Computed values

A neutral C interstitial in monoclinic LaZnAl in C2/m (calculated in a cell of 24 atoms) was studied in r²SCAN+SOC, where its density of states N(E) averaged over approximately E$_{F}$ ± 0.4 eV equals 0.464 states/eV per atom.